DFT results

Calculations on wurtzite GaN with 6.25% B on the cation sublattice (unstressed, one Ga45B3N48 SQS, uniform polarity inversion across the flat-layer hexagonal state) with DFT (r2SCAN) (remark: not checked against measurements) yield a switching barrier of 451.4 meV per formula unit and an energy of the reversed state relative to the start, with the dopants left in place of 0.0 meV per formula unit.